CdCsInP2 (space group C2/m, no. 12), (100) surface plane, 20.5 Å film
functional: PBEsol+D3
theoretical minimum direct energy gap: 0.652 eV

scheelite lutetium vanadate, substitutional La impurity at the vanadium site, 12.5% La
functional: DFT (r2SCAN)
lattice constant a: 5.063 angstrom
lattice parameter c: 11.01 angstrom
average of the 4 shortest interatomic distances from the doping site: 2.208 angstrom
relative change in volume per atom: 3.945 %

Hf3MnIr2 (space group P4/mmm), (110) surface, 6.9 Å film
functional: DFT-PBEsol
surface energy γ: 2.11 J m⁻²

CsHSe, (100) film, about 10 Å thick (on the ordered crystal's own axes), with Na for the outermost Cs
functional: TASK
EA: 0.31 eV